DFT results

Within harmonic transition-state theory on rev-vdW-DF2, the surface reaction CHC(O)CC(O)O_ads → CC(O)CC(O)O_ads + H_ads on single-crystal Ir(100) (remark: this method missed its lab check on barriers) is found to have a log10(k_f/s⁻¹) at 200 °C of 4.2, a log10(k_f/s⁻¹) at 300 °C of 5.8, a log10(k_f/s⁻¹) at 400 °C of 6.9 and a common logarithm of the rate constant of the back reaction in s⁻¹ per site, at 300 °C and unit coverages of 6.6.
Within harmonic transition-state theory on RPBE//rev-vdW-DF2, conversion of the ring species cyclo[CH(SiCl)CHCHCHCH]* to cyclo[CH(Si)CHCHCHCH]* with release of Cl* onto Si/Ti-terminated Ti5Si3(0001) (remark: the program warned about an electronic state) is found to have a log10(k_f/s⁻¹) at 200 °C of 12.4, a log10(k_f/s⁻¹) at 300 °C of 12.4, a log10(k_f/s⁻¹) at 400 °C of 12.4 and a common logarithm of the rate constant of the back reaction in s⁻¹ per site, at 300 °C and unit coverages of 2.4.
the step SiHCl3* → SiHCl2* + Cl* on O-precovered CsCl-type RuSi(110) (Ru/Si termination, 12.3 O nm⁻²) (simulation cell of 0.97 nm² in the surface plane) was studied in harmonic transition-state theory on rev-vdW-DF2 (remark: this method missed its lab check on clean surfaces' barriers; the surface itself rearranges; the layer rearranges into a lower form than its reference; the layer has a lower arrangement that the search missed; the barrier may be too high, as the path starts above the reactants' lowest state; counts from the reactant's rearranged layer; the top may be too high, as its layer is in a higher form than the reactant's; the search may have missed a lower arrangement of the layer; may include a further rebuilding of the surface), where its log10(k_f/s⁻¹) at 200 °C equals -20.2, its log10(k_f/s⁻¹) at 300 °C equals -14.6 and its log10(k_f/s⁻¹) at 400 °C equals -10.7.
the reaction BH2N(C(CH3)(NCH3))(CH3)* → Me-amd* + BH2* on Ni(111) (Me-amd: N,N'-dimethylacetamidinate) was studied in harmonic transition-state theory on r²SCAN+rVV10//rev-vdW-DF2 (remark: the same calculation in rev-vdW-DF2 missed its lab check on barriers; a lower, chelated state may have been missed), where its log10(k_f/s⁻¹) at 200 °C equals 4.0, its log10(k_f/s⁻¹) at 300 °C equals 5.7 and its log10(k_f/s⁻¹) at 400 °C equals 6.9.
Within harmonic transition-state theory on RPBE//rev-vdW-DF2, the reaction Ti(Cp)* + H* → Ti* + CpH* on Si/Ti-terminated C54-TiSi2(131) (axes a < b < c) (remark: only an estimate, as no saddle converged) is found to have a log₁₀(k_1/s⁻¹), forward step, per site with θ = 1 for each adsorbed reactant, T = 200 °C of -14.5, a log₁₀(k_1/s⁻¹), forward step, per site with θ = 1 for each adsorbed reactant, T = 300 °C of -9.6, a log₁₀(k_1/s⁻¹), forward step, per site with θ = 1 for each adsorbed reactant, T = 400 °C of -6.2 and a common logarithm of the rate constant of the back reaction in s⁻¹ per site, at 300 °C and unit coverages of 6.9.
Within harmonic transition-state theory on rev-vdW-DF2, the reaction SiH2I2* → SiH2I* + I* on Co/Si-terminated CoSi(100) precovered with 13.7 Si per nm² (1.17 nm² cell) (remark: this method missed its lab check on clean surfaces' barriers) is found to have a log10(k_f/s⁻¹) at 200 °C of 9.5, a log10(k_f/s⁻¹) at 300 °C of 10.0, a log10(k_f/s⁻¹) at 400 °C of 10.3, a common logarithm of the rate constant of the back reaction in s⁻¹ per site, at 300 °C and unit coverages of -0.5 and a log10 of the reactive sticking coefficient at 300 °C of -1.7.
Within harmonic transition-state theory on r²SCAN+rVV10//rev-vdW-DF2, the reaction CH3OH* → CH2OH* + H* on Si-terminated ZrSi2(021) (axes c < a < b) (remark: the same calculation in rev-vdW-DF2 missed its lab check on barriers) is found to have a log10(k_f/s⁻¹) at 200 °C of -1.9, a log10(k_f/s⁻¹) at 300 °C of 0.5, a log10(k_f/s⁻¹) at 400 °C of 2.2, a common logarithm of the rate constant of the back reaction in s⁻¹ per site, at 300 °C and unit coverages of -6.8 and a log10 of the reactive sticking coefficient at 300 °C of -9.1.
the reaction Rh(hfac)(CO)2* → Rh(hfac)(CO)* + CO* on Rh(211) precovered with 11.2 B per nm² (1.78 nm² cell, hfac: hexafluoroacetylacetonate) was studied in harmonic transition-state theory on r²SCAN+rVV10//rev-vdW-DF2 (remark: the same calculation in rev-vdW-DF2 missed its lab check on clean surfaces' barriers; the slab's lower magnetic state isn't used; may be too fast, as any rise to the separated fragments isn't counted), where its log10(k_f/s⁻¹) at 200 °C equals 11.5, its log10(k_f/s⁻¹) at 300 °C equals 11.8, its log10(k_f/s⁻¹) at 400 °C equals 12.0 and its log10 of the reactive sticking coefficient at 300 °C equals 0.0.